Relaxed structures from a DFT study of Si on Hf's site near the interface of monoclinic HfO2(001) on amorphous SiO2

They can include metastable forms and reference structures, such as a clean host or a free molecule. Learned potentials proposed many of the starting structures, and made any amorphous part.

A periodic cell (Hf49O178Si40, charge +2), relaxed in HSE06:
267
Lattice="11.4649 0 0 0.1224 11.5557 0 0 0 26.6217" pbc="T T T"
O 10.507 1.843 0.108
O 0.544 4.093 0.056
O 2.905 8.662 0.064
O 7.962 8.853 0.094
O 3.463 11.342 0.093
O 6.151 4.161 0.324
O 1.225 6.751 0.252
O 2.8 2.314 0.527
O 9.652 5.305 0.538
O 0.613 9.317 0.501
O 7.467 0.278 0.615
Hf 5.705 11.414 0.625
O 5.501 7.021 0.726
Hf 3.59 6.8 0.903
Hf 10.021 9.028 0.957
Hf 0.796 2.25 1.214
Hf 7.763 4.504 1.241
Hf 9.134 0.807 1.393
Hf 4.718 3.209 1.387
Hf 2.414 10.111 1.524
Hf 0.143 5.595 1.583
Hf 6.843 8.016 1.65
O 1.205 0.332 1.793
O 8.315 2.704 1.825
O 3.62 4.938 1.783
O 5.848 9.745 1.865
O 10.658 7.373 2.026
O 5.47 1.478 2.38
O 10.136 10.714 2.408
O 7.758 6.186 2.463
O 3.278 8.368 2.534
O 0.915 3.786 2.553
O 10.83 1.763 2.749
O 8.628 8.687 2.712
O 6.315 4.043 2.839
O 3.845 10.981 2.792
O 1.645 6.261 2.892
O 3.539 2.87 3.249
O 10.325 5.122 3.237
O 8.146 0.576 3.278
O 1.24 9.745 3.254
O 5.892 7.597 3.471
Hf 0.222 0.01 3.641
Hf 7.143 2.3 3.672
Hf 2.629 4.634 3.713
Hf 9.503 6.978 3.69
Hf 4.842 9.364 3.702
Hf 3.974 1.069 4.02
Hf 10.86 3.363 4.145
Hf 1.757 7.954 4.097
Hf 8.674 10.319 4.075
Hf 6.324 5.713 4.151
O 1.94 0.799 4.447
O 6.657 10.061 4.445
O 8.849 3.059 4.532
O 4.33 5.42 4.502
O 11.228 7.541 4.604
O 5.849 1.342 5.047
O 1.295 3.64 5.122
O 8.226 5.942 5.123
O 3.621 8.265 5.095
O 10.546 10.565 5.058
O 4.379 10.723 5.337
O 11.152 1.486 5.351
O 6.581 3.808 5.414
O 8.962 8.402 5.365
O 2.083 6.077 5.51
O 3.594 2.061 5.949
O 1.367 8.999 5.894
O 8.282 11.348 5.907
O 10.5 4.41 5.983
O 5.987 6.614 6.04
Hf 1.597 1.748 6.285
Hf 8.469 4.082 6.338
Hf 10.865 8.645 6.32
Hf 6.29 11.012 6.259
Hf 3.975 6.432 6.364
Hf 9.891 0.453 6.69
Hf 5.296 2.813 6.735
Hf 3.136 9.657 6.673
Hf 0.737 5.088 6.781
Hf 7.73 7.368 6.765
O 6.769 9.165 7.083
O 2.106 11.403 7.058
O 8.974 2.272 7.154
O 4.272 4.607 7.22
O 11.339 6.893 7.294
O 4.142 8.085 7.606
O 6.197 1.111 7.655
O 1.657 3.446 7.746
O 10.865 10.312 7.661
O 8.617 5.692 7.785
O 4.803 10.577 7.904
O 0.128 1.304 7.958
O 7.013 3.673 8.002
O 9.364 8.216 8.023
O 2.433 6.24 8.245
O 8.822 0.108 8.51
O 1.873 9.094 8.469
O 4.295 2.468 8.62
O 11.198 4.755 8.71
O 6.67 7.036 8.677
Hf 5.681 8.822 8.828
Hf 1.051 11.087 8.843
Hf 7.888 1.89 8.888
Hf 3.299 4.209 9.037
Hf 10.183 6.512 9.053
Si 2.011 7.585 9.106
Hf 4.684 0.599 9.258
Hf 9.38 9.86 9.322
Hf 0.137 2.874 9.384
Hf 7.056 5.211 9.462
O 2.687 0.243 9.576
O 7.409 9.567 9.681
O 9.62 2.433 9.88
O 5.088 4.812 9.924
O 0.634 7.294 9.941
O 6.557 0.823 10.25
O 2.013 2.974 10.319
O 4.539 7.518 10.341
O 3.211 8.065 10.293
O 11.284 10.039 10.26
O 8.935 5.336 10.395
O 0.424 0.91 10.515
O 7.306 3.253 10.542
O 5.136 10.118 10.494
O 9.649 7.843 10.707
O 2.814 5.317 10.774
O 8.97 10.959 11.106
O 4.288 1.41 11.173
O 11.254 3.718 11.325
Hf 2.281 1.036 11.488
Hf 7.066 10.458 11.536
Hf 9.192 3.615 11.592
O 6.662 6.054 11.552
Hf 4.644 5.749 11.737
Hf 6.109 2.162 11.798
Hf 11.385 8.345 11.789
Hf 10.594 0.023 11.866
Hf 3.975 9.367 11.949
O 2.614 10.665 11.925
Hf 1.605 4.32 12.056
O 7.443 8.749 12.331
Hf 8.307 7.008 12.399
O 1.7 7.759 12.543
O 4.907 3.769 12.568
O 9.609 1.629 12.84
O 10.876 9.903 12.791
O 7.178 0.645 12.873
O 2.526 2.69 12.925
O 7.588 3.049 13.037
O 4.187 7.596 13.001
O 5.349 10.508 13.048
O 9.384 4.965 13.061
O 0.725 0.649 13.151
O 3.071 5.479 13.246
O 10.403 7.18 13.187
O 0.557 5.202 13.443
Si 3.968 2.938 13.636
Si 2.718 7.037 13.57
O 4.804 1.515 13.683
Si 8.209 1.684 13.67
Si 10.576 5.683 13.905
O 1.579 9.92 14.337
Si 5.176 11.534 14.307
O 8.038 6.917 14.356
Si 0.816 11.359 14.537
O 3.815 3.495 15.086
O 2.351 7.497 15.076
O 3.894 11.016 15.076
O 10.784 11.09 15.13
O 8.149 1.663 15.281
O 6.181 0.132 15.418
O 10.486 5.361 15.481
O 8.975 9.106 15.499
Si 1.601 8.856 15.569
O 1.547 0.513 15.736
Si 8.239 7.666 15.764
O 11.517 8.666 15.949
Si 10.334 9.79 16.022
Si 6.861 1.337 16.269
Si 2.89 11.167 16.338
O 5.923 2.663 16.398
O 6.799 7.872 16.424
Si 4.571 3.572 16.515
O 2.405 9.662 16.735
O 4.786 5.146 16.755
O 9.078 6.864 16.913
Si 10.306 5.825 17.038
O 0.198 6.546 17.527
O 10.163 10.288 17.523
O 3.474 0.371 17.552
O 3.512 3.003 17.571
O 4.6 7.702 17.64
O 7.185 0.772 17.734
Si 6.103 8.313 17.799
Si 4.225 6.144 17.918
O 6.326 9.899 17.893
O 2.649 5.996 18.113
O 10.053 4.663 18.172
Si 3.09 1.7 18.413
O 1.516 1.654 18.71
Si 1.225 6.36 18.758
Si 7.024 11.071 18.761
Si 10.048 10.571 19.098
O 5.01 5.647 19.233
O 6.683 7.679 19.18
O 10.739 0.358 19.436
O 8.458 10.693 19.419
O 1.328 7.712 19.613
O 3.989 1.732 19.729
Si 10.731 4.365 19.656
O 0.672 5.167 19.69
Si 0.384 1.444 19.855
O 10.748 9.37 19.928
O 5.931 11.367 19.901
O 11.033 2.82 19.961
Si 6.166 6.416 20.046
O 7.4 5.433 20.315
Si 0.73 8.903 20.497
O 1.819 10.113 20.464
Si 4.818 0.777 20.726
O 9.812 4.852 20.895
O 1.168 0.982 21.216
O 5.846 1.694 21.55
Si 8.353 4.992 21.54
O 5.482 6.814 21.466
Si 2.189 11.223 21.598
O 3.79 11.543 21.581
O 5.26 4.188 21.988
O 0.552 8.457 22.049
O 7.781 3.572 22.138
Si 6.279 2.992 22.378
Si 5.057 5.695 22.552
O 8.32 6.163 22.686
O 1.712 10.587 23.033
O 3.56 5.809 23.084
Si 0.751 9.306 23.406
O 6.014 5.849 23.848
O 6.09 2.49 23.919
Si 7.418 6.597 23.973
O 10.787 9.786 23.968
O 7.162 8.165 24.236
O 10.169 0.691 24.33
O 11.242 2.99 24.421
O 1.724 4.671 24.362
Si 3.234 5.171 24.538
O 8.3 10.428 24.491
O 3.548 1.445 24.59
O 1.337 8.373 24.591
O 10.732 5.506 24.768
Si 9.829 10.764 24.796
Si 4.828 2.443 24.897
O 4.155 3.897 24.947
Si 0.348 4.359 25.062
Si 11.109 1.618 25.207
O 8.16 6.026 25.307
Si 7.302 9.412 25.267
O 1.147 1.105 25.699
O 3.46 6.227 25.684
O 5.968 10.194 25.695
Si 9.697 6.207 25.778
Si 2.785 1.117 25.98
O 10.165 7.707 26.035
Si 1.406 8.216 26.185
O 5.218 1.836 26.375
O 9.985 10.77 26.421

A periodic cell (Hf49O178Si40, charge +1, net moment 1 μB), relaxed in HSE06:
267
Lattice="11.4649 0 0 0.1224 11.5557 0 0 0 26.6217" pbc="T T T"
O 10.503 1.843 0.11
O 0.538 4.095 0.058
O 2.896 8.664 0.06
O 7.957 8.855 0.097
O 3.461 11.347 0.09
O 1.213 6.752 0.245
O 6.153 4.167 0.326
O 2.793 2.32 0.524
O 9.645 5.307 0.534
O 0.605 9.321 0.497
O 7.463 0.283 0.61
Hf 5.7 11.422 0.647
O 5.488 7.036 0.72
Hf 3.58 6.804 0.914
Hf 10.014 9.031 0.965
Hf 0.791 2.252 1.222
Hf 7.762 4.504 1.251
Hf 9.127 0.809 1.402
Hf 4.721 3.214 1.397
Hf 2.411 10.115 1.524
Hf 0.138 5.597 1.591
Hf 6.836 8.014 1.657
O 1.204 0.338 1.787
O 8.316 2.705 1.827
O 3.624 4.94 1.781
O 5.855 9.751 1.872
O 10.65 7.373 2.02
O 5.468 1.474 2.374
O 10.129 10.714 2.402
O 7.75 6.188 2.462
O 3.277 8.373 2.529
O 0.913 3.787 2.554
O 10.826 1.762 2.749
O 8.624 8.687 2.714
O 6.312 4.038 2.842
O 3.847 10.984 2.785
O 1.651 6.263 2.88
O 10.322 5.126 3.235
O 1.234 9.749 3.237
O 8.137 0.576 3.278
O 3.544 2.876 3.25
O 5.881 7.597 3.466
Hf 0.222 0.015 3.647
Hf 7.141 2.303 3.69
Hf 2.628 4.638 3.723
Hf 9.5 6.984 3.701
Hf 4.84 9.369 3.711
Hf 3.973 1.071 4.03
Hf 1.755 7.96 4.095
Hf 8.668 10.321 4.086
Hf 10.86 3.366 4.155
Hf 6.319 5.714 4.163
O 1.938 0.807 4.44
O 8.849 3.061 4.529
O 4.326 5.421 4.503
O 6.654 10.051 4.454
O 11.227 7.548 4.59
O 5.846 1.347 5.045
O 10.541 10.581 5.047
O 1.3 3.648 5.119
O 8.224 5.949 5.117
O 3.619 8.27 5.096
O 11.153 1.495 5.35
O 4.377 10.73 5.331
O 6.582 3.812 5.418
O 8.97 8.413 5.366
O 2.082 6.087 5.502
O 1.358 9.025 5.851
O 8.275 11.352 5.905
O 3.593 2.063 5.951
O 10.505 4.407 5.979
O 5.981 6.622 6.033
Hf 1.596 1.755 6.295
Hf 8.471 4.09 6.347
Hf 10.871 8.648 6.327
Hf 6.282 10.998 6.279
Hf 3.968 6.44 6.378
Hf 9.884 0.46 6.692
Hf 3.128 9.655 6.681
Hf 5.29 2.818 6.752
Hf 0.742 5.095 6.79
Hf 7.723 7.378 6.78
O 2.103 11.412 7.043
O 6.772 9.172 7.103
O 8.973 2.278 7.153
O 4.266 4.615 7.215
O 11.317 6.885 7.263
O 4.152 8.084 7.61
O 10.85 10.323 7.648
O 6.193 1.107 7.653
O 1.665 3.444 7.742
O 8.625 5.687 7.77
O 4.788 10.572 7.894
O 0.126 1.307 7.954
O 7.013 3.677 8.004
O 9.368 8.219 8.029
O 2.416 6.266 8.256
O 1.81 9.095 8.379
O 8.812 0.11 8.506
O 4.311 2.489 8.631
O 6.696 7.031 8.646
O 11.204 4.753 8.699
Hf 1.049 11.084 8.835
Hf 7.889 1.896 8.897
Hf 5.657 8.805 8.88
Hf 3.305 4.233 9.05
Hf 10.191 6.516 9.056
Si 2.009 7.633 9.147
Hf 4.692 0.587 9.264
Hf 9.363 9.865 9.327
Hf 0.149 2.879 9.391
Hf 7.068 5.218 9.467
O 2.683 0.248 9.559
O 7.404 9.548 9.697
O 9.627 2.426 9.884
O 5.094 4.872 9.911
O 0.583 7.296 9.91
O 6.571 0.84 10.245
O 11.277 10.042 10.248
O 2.019 2.999 10.312
O 3.055 8.179 10.29
O 8.965 5.324 10.375
O 0.431 0.911 10.514
O 7.313 3.261 10.536
O 5.141 10.212 10.463
O 5.036 7.619 10.628
O 9.639 7.836 10.723
O 2.839 5.337 10.784
O 8.962 10.962 11.106
O 4.29 1.425 11.161
O 11.263 3.731 11.321
Hf 2.295 1.006 11.49
Hf 9.199 3.622 11.588
O 6.737 5.962 11.606
Hf 7.045 10.448 11.55
Hf 4.672 5.821 11.734
Hf 6.11 2.168 11.793
Hf 11.39 8.333 11.778
Hf 3.94 9.262 11.819
Hf 10.593 0.016 11.854
O 2.64 10.666 11.93
Hf 1.628 4.325 12.054
Hf 8.325 7.007 12.413
O 7.477 8.751 12.354
O 4.917 3.771 12.56
O 1.659 7.706 12.576
O 9.616 1.621 12.841
O 10.88 9.896 12.78
O 7.178 0.644 12.868
O 2.529 2.683 12.915
O 7.598 3.046 13.033
O 5.355 10.481 13.016
O 9.398 4.951 13.072
O 4.158 7.625 13.075
O 0.719 0.638 13.151
O 10.419 7.163 13.194
O 3.086 5.478 13.253
O 0.57 5.162 13.472
Si 3.977 2.933 13.613
Si 2.704 7.025 13.6
O 4.804 1.504 13.668
Si 8.211 1.677 13.659
Si 10.593 5.668 13.909
O 1.558 9.899 14.345
Si 5.169 11.502 14.262
O 8.057 6.906 14.379
Si 0.806 11.343 14.528
O 3.813 3.477 15.072
O 2.31 7.465 15.111
O 3.887 11.012 15.057
O 10.771 11.086 15.126
O 8.138 1.65 15.273
O 6.164 0.111 15.395
O 10.487 5.36 15.493
O 8.963 9.109 15.531
Si 1.587 8.843 15.58
O 1.534 0.494 15.734
Si 8.245 7.659 15.779
O 11.505 8.673 15.987
Si 10.326 9.799 16.031
Si 6.844 1.312 16.243
Si 2.89 11.154 16.316
O 5.91 2.641 16.398
O 6.8 7.85 16.438
Si 4.56 3.551 16.499
O 2.411 9.651 16.733
O 4.775 5.125 16.753
O 9.084 6.866 16.937
Si 10.309 5.825 17.044
O 3.465 0.357 17.541
O 0.203 6.54 17.538
O 10.159 10.322 17.528
O 3.495 2.991 17.558
O 4.594 7.682 17.645
O 7.175 0.751 17.714
Si 6.095 8.299 17.801
Si 4.223 6.123 17.917
O 6.311 9.884 17.899
O 2.65 5.978 18.136
O 10.056 4.663 18.184
Si 3.078 1.685 18.397
O 1.505 1.64 18.708
Si 1.226 6.36 18.769
Si 7.014 11.064 18.751
Si 10.038 10.579 19.103
O 5.015 5.627 19.23
O 6.674 7.674 19.188
O 8.446 10.69 19.421
O 10.722 0.365 19.467
O 1.331 7.717 19.616
O 3.975 1.724 19.717
Si 10.731 4.369 19.667
O 0.667 5.178 19.714
Si 0.381 1.445 19.862
O 10.743 9.373 19.924
O 5.926 11.37 19.896
O 11.04 2.826 19.972
Si 6.159 6.408 20.047
O 7.395 5.43 20.321
Si 0.726 8.909 20.494
O 1.813 10.12 20.463
Si 4.812 0.779 20.715
O 9.806 4.849 20.906
O 1.17 0.988 21.222
O 5.837 1.702 21.538
Si 8.346 4.994 21.548
O 5.468 6.81 21.463
Si 2.188 11.226 21.6
O 3.79 11.544 21.579
O 5.249 4.19 21.993
O 0.547 8.463 22.046
O 7.771 3.575 22.145
Si 6.268 2.993 22.379
Si 5.047 5.697 22.556
O 8.312 6.172 22.685
O 1.712 10.587 23.032
O 3.551 5.816 23.089
Si 0.745 9.31 23.405
O 6.009 5.855 23.846
O 6.081 2.483 23.916
Si 7.411 6.607 23.977
O 10.779 9.796 23.958
O 7.15 8.174 24.239
O 10.162 0.696 24.331
O 11.235 2.992 24.425
O 1.719 4.668 24.364
Si 3.226 5.175 24.545
O 8.293 10.429 24.49
O 3.541 1.452 24.592
O 1.328 8.376 24.589
O 10.727 5.509 24.767
Si 9.822 10.767 24.797
Si 4.822 2.446 24.901
O 4.157 3.903 24.937
Si 0.341 4.361 25.067
Si 11.104 1.619 25.211
O 8.158 6.032 25.302
Si 7.294 9.42 25.276
O 1.143 1.103 25.691
O 3.45 6.229 25.689
O 5.962 10.203 25.703
Si 9.693 6.213 25.78
Si 2.779 1.122 25.983
O 10.159 7.715 26.028
Si 1.396 8.218 26.186
O 5.214 1.844 26.377
O 9.982 10.77 26.418

A periodic cell (Hf49O178Si40), relaxed in HSE06:
267
Lattice="11.4649 0 0 0.1224 11.5557 0 0 0 26.6217" pbc="T T T"
O 10.502 1.844 0.111
O 0.533 4.098 0.059
O 2.888 8.666 0.061
O 7.951 8.856 0.098
O 3.462 11.351 0.084
O 1.202 6.754 0.239
O 6.156 4.174 0.326
O 2.787 2.326 0.519
O 9.639 5.309 0.528
O 0.597 9.326 0.491
O 7.459 0.288 0.604
O 5.474 7.048 0.72
Hf 5.696 11.429 0.663
Hf 3.569 6.806 0.928
Hf 10.009 9.034 0.971
Hf 0.788 2.254 1.228
Hf 7.762 4.505 1.26
Hf 9.121 0.812 1.408
Hf 4.724 3.219 1.405
Hf 2.41 10.12 1.526
Hf 0.133 5.599 1.597
Hf 6.83 8.013 1.666
O 1.206 0.343 1.782
O 8.315 2.705 1.825
O 3.626 4.94 1.778
O 5.86 9.757 1.877
O 10.641 7.373 2.012
O 5.464 1.47 2.368
O 10.122 10.714 2.395
O 7.742 6.19 2.458
O 3.278 8.376 2.53
O 0.908 3.787 2.554
O 10.822 1.758 2.748
O 8.619 8.687 2.714
O 6.306 4.035 2.842
O 3.847 10.986 2.78
O 1.656 6.263 2.867
O 3.545 2.879 3.25
O 10.317 5.127 3.229
O 1.225 9.75 3.212
O 8.128 0.576 3.274
O 5.875 7.599 3.466
Hf 0.221 0.016 3.652
Hf 7.134 2.303 3.702
Hf 2.626 4.641 3.733
Hf 9.496 6.989 3.711
Hf 4.84 9.375 3.721
Hf 3.969 1.072 4.04
Hf 1.756 7.967 4.093
Hf 8.661 10.322 4.095
Hf 10.855 3.366 4.16
Hf 6.309 5.715 4.175
O 1.935 0.808 4.438
O 8.843 3.058 4.523
O 4.318 5.426 4.503
O 6.65 10.045 4.46
O 11.229 7.554 4.574
O 5.84 1.353 5.042
O 10.534 10.595 5.036
O 1.298 3.654 5.114
O 8.217 5.957 5.108
O 3.622 8.274 5.106
O 4.374 10.736 5.328
O 11.154 1.502 5.351
O 6.577 3.817 5.417
O 8.98 8.419 5.364
O 2.077 6.1 5.5
O 1.353 9.066 5.797
O 3.587 2.066 5.947
O 8.268 11.353 5.905
O 10.498 4.406 5.965
O 5.969 6.626 6.036
Hf 1.591 1.758 6.307
Hf 10.885 8.653 6.33
Hf 6.273 10.981 6.304
Hf 8.462 4.087 6.351
Hf 3.956 6.455 6.4
Hf 9.876 0.462 6.697
Hf 3.126 9.655 6.696
Hf 5.28 2.821 6.766
Hf 0.733 5.095 6.792
Hf 7.714 7.391 6.787
O 2.108 11.42 7.043
O 8.97 2.279 7.15
O 6.771 9.169 7.108
O 4.25 4.625 7.207
O 11.293 6.877 7.23
O 4.142 8.089 7.642
O 10.837 10.329 7.635
O 6.186 1.103 7.65
O 1.664 3.445 7.734
O 8.611 5.675 7.75
O 4.776 10.567 7.892
O 0.126 1.305 7.956
O 7.007 3.667 8
O 9.361 8.219 8.026
O 2.394 6.299 8.276
O 1.729 9.073 8.276
O 8.806 0.106 8.506
O 4.309 2.502 8.628
O 6.721 7.024 8.648
O 11.183 4.739 8.667
Hf 1.046 11.085 8.835
Hf 7.888 1.892 8.906
Hf 10.159 6.505 9.047
Hf 5.651 8.763 8.956
Hf 3.305 4.263 9.061
Si 1.921 7.673 9.162
Hf 4.694 0.582 9.268
Hf 9.352 9.857 9.337
Hf 0.155 2.888 9.397
Hf 7.079 5.21 9.474
O 2.68 0.227 9.566
O 7.404 9.541 9.715
O 9.634 2.418 9.882
O 5.101 4.918 9.877
O 0.484 7.245 9.862
O 6.578 0.844 10.24
O 11.277 10.039 10.23
O 2.027 3.039 10.303
O 8.989 5.306 10.359
O 2.666 8.37 10.405
O 0.44 0.913 10.519
O 7.321 3.26 10.529
O 5.139 10.255 10.453
O 5.043 7.696 10.65
O 9.619 7.839 10.727
O 2.853 5.387 10.777
O 4.295 1.451 11.141
O 8.966 10.955 11.117
O 11.275 3.752 11.31
Hf 2.31 1.012 11.503
Hf 9.21 3.617 11.587
O 6.791 5.914 11.605
Hf 7.038 10.435 11.573
Hf 4.716 5.959 11.665
Hf 3.908 9.217 11.731
Hf 10.605 0 11.849
Hf 6.11 2.177 11.792
Hf 11.417 8.303 11.751
Hf 1.658 4.356 12.05
O 2.725 10.743 12.024
Hf 8.337 7.004 12.414
O 7.519 8.756 12.391
O 4.939 3.774 12.536
O 1.565 7.586 12.668
O 9.627 1.613 12.835
O 10.925 9.872 12.76
O 7.186 0.643 12.867
O 2.538 2.7 12.907
O 7.61 3.043 13.029
O 5.386 10.473 13.017
O 9.406 4.923 13.084
O 4.115 7.665 13.075
O 0.705 0.638 13.162
O 10.418 7.13 13.175
O 3.123 5.474 13.258
O 0.577 5.095 13.509
Si 8.22 1.673 13.647
Si 3.996 2.956 13.586
Si 2.705 6.999 13.63
O 4.804 1.507 13.655
Si 10.606 5.643 13.905
Si 5.17 11.5 14.24
O 8.059 6.882 14.391
O 1.569 9.883 14.354
Si 0.81 11.326 14.522
O 3.833 3.477 15.059
O 3.895 11.02 15.061
O 10.774 11.06 15.121
O 2.348 7.454 15.154
O 8.148 1.649 15.266
O 6.157 0.123 15.39
O 10.484 5.361 15.5
O 8.975 9.085 15.542
Si 1.608 8.831 15.589
O 1.527 0.481 15.738
Si 8.245 7.64 15.781
O 11.524 8.657 16.001
Si 10.341 9.776 16.029
Si 6.849 1.315 16.228
Si 2.894 11.152 16.309
O 5.926 2.651 16.407
O 6.801 7.846 16.444
Si 4.569 3.552 16.484
O 2.423 9.651 16.743
O 4.776 5.127 16.754
Si 10.304 5.816 17.045
O 9.072 6.851 16.957
O 3.457 0.357 17.545
O 3.501 2.994 17.547
O 10.17 10.309 17.526
O 0.194 6.532 17.552
O 7.183 0.752 17.703
O 4.592 7.683 17.652
Si 6.093 8.3 17.8
Si 4.221 6.122 17.914
O 6.31 9.885 17.901
O 2.648 5.975 18.144
O 10.056 4.651 18.189
Si 3.079 1.693 18.385
O 1.505 1.662 18.706
Si 7.019 11.07 18.738
Si 1.223 6.353 18.774
Si 10.042 10.578 19.095
O 5.01 5.628 19.231
O 6.669 7.679 19.194
O 8.45 10.693 19.414
O 10.729 0.364 19.458
O 1.328 7.71 19.624
O 3.973 1.732 19.711
Si 10.728 4.365 19.671
O 0.666 5.171 19.723
Si 0.384 1.447 19.857
O 10.744 9.376 19.929
O 5.935 11.383 19.888
O 11.034 2.822 19.986
Si 6.152 6.411 20.046
O 7.389 5.433 20.32
Si 0.726 8.908 20.495
O 1.817 10.115 20.46
Si 4.813 0.787 20.704
O 9.8 4.85 20.908
O 1.174 0.985 21.215
O 5.832 1.711 21.534
Si 8.34 5.001 21.548
O 5.46 6.813 21.463
Si 2.193 11.225 21.593
O 3.794 11.543 21.568
O 5.24 4.195 21.995
O 0.548 8.465 22.047
O 7.763 3.584 22.148
Si 6.261 2.999 22.381
Si 5.04 5.702 22.559
O 8.306 6.184 22.679
O 1.718 10.588 23.027
O 3.546 5.826 23.094
Si 0.745 9.316 23.406
O 6.007 5.86 23.844
O 6.076 2.486 23.915
O 10.779 9.807 23.949
Si 7.408 6.617 23.976
O 7.14 8.182 24.239
O 10.154 0.701 24.331
O 11.232 2.995 24.426
O 1.715 4.67 24.363
O 8.29 10.428 24.487
O 3.538 1.459 24.59
Si 3.22 5.181 24.55
O 1.326 8.382 24.588
O 10.724 5.512 24.765
Si 9.819 10.77 24.797
Si 4.819 2.451 24.905
O 4.157 3.91 24.929
Si 0.337 4.364 25.071
Si 11.101 1.62 25.214
O 8.158 6.038 25.293
Si 7.287 9.426 25.283
O 1.141 1.099 25.681
O 3.443 6.232 25.695
O 5.957 10.211 25.706
Si 9.691 6.22 25.779
Si 2.775 1.126 25.983
O 10.153 7.722 26.02
Si 1.389 8.221 26.188
O 5.212 1.852 26.377
O 9.978 10.77 26.414
